{"formula": "a-SiO₂ slab with 4.1 surface OH per nm²", "case": "bis(acetylacetonato)dicarbonylruthenium adsorbed on a full inhibitor layer of bis(dimethylamino)dimethylsilane (bound by SiMe2(NMe2)2 + H* → SiC4H12N* + C2H7N; 2.1 per nm²), 1.45 nm² surface unit cell, gas-phase pressure of 10 Pa", "xc": "transition-state theory on optB88-vdW//r²SCAN+rVV10", "remark": "not checked against measurements; one patch of a glass that a learned potential made; the slab has a lower form; with estimated vibrations", "log10(equilibrium coverage) of the molecularly adsorbed species at 250 °C, as a fraction of sites and with reactions neglected": -5.1}